free-standing (011) slab of polar orthorhombic (Pca21) HfO2 with 8 cation layers, polar axis ∥ c, surface O-to-F exchange (2 F per O) at a coverage of 2 exchanged O per 37 Å² on each face / r²SCAN+rVV10 (remark: not checked against measurements; includes the effect of the field from its faces' net charge; rough, as the bare film leaves this phase) / energy change from the bare film (per O replaced by 2 F, taking up HF and giving off H2O, negative if favorable): -2.143 eV
slab model of the tetragonal Hf0.5Zr0.5O2 (001) surface (P42/nmc, free-standing, 2 cation layers), indexed with a = 3.6 Å, b = 3.6 Å, c = 5.2 Å, alternating Hf/Zr layers, coverage of 2 H2O per 26 Å² surface cell on each side / r²SCAN+rVV10 (remark: this method missed its lab check; the film left that phase as it relaxed, and what it became depends on the search; the bare film was held to its symmetry) / energy change from the bare film (per H2O taken up, negative if favorable): -1.411 eV
unsupported (011) nanosheet comprising 8 cationic layers of orthorhombic Pbcn-ZrO2, hkl in the 5.0 × 5.6 × 5.2 Å cell setting, 2 H2O/38 Å² adsorbed on each face / r²SCAN on r²SCAN+rVV10 geometries (remark: the same calculation in r2SCAN+rVV10 missed its lab check; the Pbcn crystal isn't quite a minimum; it may have no barrier to the lower form; rough, as the bare film leaves this phase; only metastable) / energy change from the bare film (per H2O taken up, negative if favorable): -1.558 eV